## Ca-Au-In-Ga compound CaAuInGa (No. 12), under an applied pressure of 4.5 GPa
PBEsol results
near-Fermi-level density of states (DOS, window half-width ≈ 0.2 eV): 0.306 states/eV per atom

## ordered Cd$_{0.5}$Hg$_{0.5}$TlCl (#115)
r²SCAN results
mass density: 7.395 g/cm3
average distance from each atom to its closest neighbor: 3.028 Å
mean interatomic distance between mercury and its 4 nearest neighbouring atoms: 3.077 Å
mean interatomic distance between cadmium and its 4 nearest neighbouring atoms: 3.077 Å

## Hg$_{2}$CdS$_{2}$Se (No. 160)
PBEsol results
lowest zone-centre optic mode frequency (negative when imaginary): 23.21 cm^-1

## calcium tin telluride (Ca$_{4}$SnTe$_{5}$) (No. 139)
r²SCAN+SOC results
hole eff. mass (directional harmonic avg.): 0.095 m_0

## B$_{2}$NP (No. 26), (001)-plane biaxial strain: +3.6%, cell clamped out of plane
HSE06 results
calculated E$_{gap}$: 1.85 eV

## cadmium tin nitride (CdSnN$_{2}$) (No. 166)
LDA results
near-Fermi-level density of states (DOS, window half-width ≈ 0.2 eV): 0.051 states/eV per atom

## Zn$_{3}$Mg$_{2}$S$_{3}$Te$_{2}$ (No. 160)
r²SCAN results
electron effective mass: 0.23 m_0

## Ti-Pd compound Ti$_{2}$Pd$_{3}$ (No. 12)
HSE06 results
remark: doubtful: it relaxed to a cell whose proportions differ from the given one's by over 8%
E$_{form}$: -0.68 eV atom⁻¹

## Ta-V-Mo compound TaV$_{3}$Mo$_{4}$ (No. 47)
PET-OMat-S (machine-learned potential) results
bulk modulus K: 217 GPa

## Mo-Co compound MoCo$_{2}$ (No. 63)
r²SCAN results
mass density: 10.07 g/cm3
average distance from each atom to its closest neighbor: 2.524 Å
unit-cell parameter a: 2.595 Å
lattice parameter b: 13.26 Å
lattice parameter c: 4.101 Å
mean distance d$_{avg}$ of the 12 nearest atoms from the Co site: 2.552 Å

## barium silver gold telluride (BaAgAuTe$_{2}$) (No. 67)
r²SCAN+SOC results
atomic volume: 30.5 Å³/atom

## Nb-Ru compound Nb$_{3}$Ru (No. 223)
SCAN+rVV10 results
E$_{form}$: -0.28 eV atom⁻¹

## gamma-GeSi$_{2}$N$_{4}$, under an applied pressure of 5 GPa
mBEEF results
atomic volume: 8.5 Å³/atom

## barium iridium phosphide (BaIr$_{2}$P$_{2}$) (No. 139), in the BaIr$_{2}$As$_{2}$ lattice
r²SCAN results
average distance from each atom to its closest neighbor: 2.612 Å
mean distance d$_{avg}$ of the 4 nearest atoms from the P site: 2.391 Å

## Gd2B (R-3m)
HSE06 results
magnetic moment: 5.39 μB per atom

## W-Mo-Ni compound W$_{2}$MoNi (No. 123)
TM results
near-Fermi-level density of states (DOS, window half-width ≈ 0.2 eV): 0.818 states/eV per atom
average Fermi velocity: 5.149 10⁵ m/s